Formula & Space group & Case & Theory & Remark & Result \\
\hline
initially clean Ru(10$\bar{1}$0) after adsorption of 1.1 N atoms per nm² & - & reaction NH3(g) → N(surface) + 3/2 H2(g), 0.92 nm² surface cell & rev-vdW-DF2//r²SCAN+rVV10 & r2SCAN+rVV10 missed its lab check; r2SCAN+rVV10's magnetism here may be an artefact & average reaction energy from zero to this coverage 0.10 eV \\
free-standing (010) slab of polar orthorhombic (Pca21) ZrO$_{2}$ with 6 cation layers & - & c as the polar axis, 1 surface oxygen exchanged one-for-one for NH on each side per 27 Å² cell & PBEsol on r²SCAN+rVV10 geometries & not checked against measurements; the bare film is only metastable & formation energy per NH replacing one O of the pristine slab, using NH$_{3}$ and producing H$_{2}$O (negative if favorable) 1.316 eV \\
cubic ordered Ga$_{0.75}$Al$_{0.25}$P & P$\bar{4}$3m & $\mathrm{Cu_{Al}}$ center, ordered alloy & DFT-HSE06 & this method missed its lab check & q$_{max}$ (stable charge states) 0.00 e; lowest thermodynamically stable charge state -2 e \\
interstitial H in amorphous In-Sn oxide (In:Sn = 9:1) & - & mean over samples & DFT-HSE06 & a learned potential made the glass; not checked against measurements; the RPA puts such levels lower in energy; some of its traps are shallow in r2SCAN, and may ionise in a larger cell & +1/-1 transition level depth below the conduction band edge, from the global-minimum site of each charge state -1.16 eV \\
pristine Rh(111) & - & C atom (bonded to 3 C and Ru) of intact adsorbed Ru(EtCp)2, 1.01 nm⁻² coverage & PBEsol ΔSCF on r²SCAN+rVV10 geometries & not checked against measurements; partly dissociated, with a bond stretched by over 18%; a charge-transfer final state, so the main line may lie higher & core-level C 1s binding-energy shift (relative to C bonded to 3 C and Ru in gaseous Ru(EtCp)2, after adding the adsorbate-free surface's work function) -0.05 eV \\
interstitial Au in amorphous Hf$_{41}$Si$_{11}$N$_{48}$ & - & inserted into the largest voids, then relaxed, average over sites & PBEsol on r²SCAN geometries & not checked against measurements; a learned potential made the glass & solution energy relative to bulk Au -0.09 eV \\
cubic C (carbon) & Fd$\bar{3}$m & ($\mathrm{B_{C}}$ + $\mathrm{Al_{C}}$) complex, charge +1, spin 1/2, about Cs symmetry, nucleus: C with 4 C at 1.53 to 1.54 Å, 2.37 Å from the atom with the most spin, mean of 2 alike & DFT-HSE06 & probably depends on the cell's size & ¹³C isotropic hyperfine parameter a$_{iso}$ 10.6 MHz; dipolar part of the ¹³C hyperfine interaction, (A∥ − A$_{iso}$)/2 5.12 MHz; net spin within the atom's Voronoi cell 0.034 electrons; spin-up minus spin-down s occupation in the atom's PAW sphere 0.002 electrons; p contribution to the site's PAW-sphere spin magnetisation 0.025 electrons \\
α-quartz SiO$_{2}$(10$\bar{1}$0) with 7.6 vicinal silanols per nm² & - & etch step (*O)3Si(OH) + HF(g) + H2O(g) → (*O)3SiF + H2O(g) + H2O(g) (HF replacing OH, with H2O as the proton's relay), 1.31 nm² surface cell & HSE06-D3(BJ)//r²SCAN+rVV10 with a CCSD(T) cluster correction & r2SCAN+rVV10 missed its lab check on barriers; the saddle may be that of another motion & E$_{a}$ (from the adsorbed state) 1.35 eV; energy of the transition state with respect to the infinitely separated reactants 0.18 eV; ΔE‡_rev (adsorbed products → TS) 1.52 eV; overall E$_{a}$ (max. rise from any state to a later one, incl. desorption) 1.37 eV \\